[r2SCAN] ZrIr2Zn in No. 123, -0.75% biaxial strain in the (110) plane: a-axis length = 4.168 Å, c-axis lattice parameter = 3.538 Å, density ρ = 14.62 g/cm3, ⟨dNN⟩ = 2.734 Å, min. Zr–1NN distance = 2.734 Å, maximum distance from Zr to its first-shell neighbors = 2.967 Å
[vdW-DF] ScSeF in C2/m: computed lowest direct band-gap energy E_dir = 1.794 eV
[PBE0] SrCaO4 in C2, -1.5% biaxial strain in the (001) plane: computed lowest direct band-gap energy E_dir = 6.327 eV
[HSE06] BaSrGe4As4 in No. 10 (remark: doubtful: it includes the strain energy of another functional's geometry): enthalpy of formation = -0.43 eV/atom
[HSE06] ordered In0.75Al0.25As in No. 25: atomic volume = 26.9 Å³/atom
[r2SCAN] RhPb2 in No. 225 (remark: without LO-TO splitting): highest Γ-point phonon frequency = 124 cm-1
[PBEsol] Cu2GaZn3 in No. 115 (remark: without LO-TO splitting): highest Γ-point phonon frequency = 232 cm-1
[PBEsol] In2Ga3AlP6 in No. 156: electron effective mass m* = 0.17 m_e
[vdW-DF3-opt1] Ge3Sb2SeTe5 in R3m: enthalpy of formation = -0.10 eV/atom
[PBEsol] calcium nitride in No. 194 (remark: without LO-TO splitting): highest Γ-point phonon frequency = 504 cm-1
[PBEsol] In2CF2 in P-3m1: enthalpy of formation = -0.78 eV/atom
[HSE06] YNi4Ga in No. 65: enthalpy of formation = -0.46 eV/atom
[LDA] Ba2Pt3 in No. 166: mean density of states in a window of roughly ±0.2 eV centred on EF = 0.321 states/eV per atom
[r2SCAN] HfSnO4 in No. 119, -0.8% biaxial strain in the (110) plane: lowest Γ-point phonon frequency excluding acoustic modes (imaginary reported as negative) = 130.8 cm-1, mean phonon thermal conductivity κph at a temperature of 300 K = 22.12 W/(m·K), lattice thermal conductivity perpendicular to the c axis at room temperature = 26.91 W/(m·K), κL,c(300 K) = 12.55 W/(m·K), average lattice thermal conductivity of the isotopically pure crystal at room temperature = 22.42 W/(m·K)
[PBEsol] CdSnSiO5 in No. 15, -2.4% uniaxial strain along [001]: atomic volume = 12.0 Å³/atom
[r2SCAN] Tl3NbO4 in No. 44, at 4 GPa: maximum distance from Tl to its first-shell neighbors = 2.696 Å, ΔV/V0 = -11.23 %
[vdW-DF2] LiTlS in P4/nmm: lowest Γ-point phonon frequency excluding acoustic modes (imaginary reported as negative) = 22.00 cm-1
[HISS] ZrGe4SiN8 in No. 160: computed band gap = 3.42 eV
[PBEsol] FeIr2Mg3 in P4/mmm (remark: not the ground state): magnetic moment per atom = 0.48 μB/atom
[HSE06] PdAgO2 in No. 194: atomic volume = 13.5 Å³/atom
[BEEF-vdW] RhCoAl2 in No. 225: atomic volume = 12.7 Å³/atom
[AM05] LiBeAs in No. 186: electron effective mass m* = 0.42 m_e
[r2SCAN+D4] RbNaCdTe2 in No. 119: hole conductivity effective mass (directional harmonic mean) = 0.467 m_e
[HSE06+D3(BJ)] VTaCSe2 in P3m1: mean density of states in a window of roughly ±0.2 eV centred on EF = 0.152 states/eV per atom, Hill-averaged shear modulus GH = 79.15 GPa, isotropic Young's modulus in the Voigt–Reuss–Hill (VRH) scheme = 187.5 GPa, stiffness matrix element C11 = 313.7 GPa, stiffness matrix element C12 = 54.49 GPa, stiffness matrix element C13 = 28.95 GPa